Computed values

Crystal, Symmetry, Theory, Conduction-electron plasma energy [eV]
N5 Ti4, "I4/m, #87", "r2SCAN, from the optical spectrum", 3.58
N2 Y1 Zr1, "P63/mmc, #194", "r2SCAN+rVV10, from the optical spectrum", 2.81